Computed values

Task: estimate the r2SCAN+rVV10 result for Mn cluster with 3 atoms on Cu(100) (most stable of the structures adsorbed flat).
Answer: closest Mn···Mn contact within the cluster 2.70 Å, minimum distance to surface Cu atoms 2.46 Å, cluster charge by Bader (QTAIM) partitioning 1.30 e, μ_spin(cluster), Hirshfeld 4.7 Bohr magnetons and adhesion energy relative to the free cluster frozen in its supported geometry (positive = bound) 7.34 eV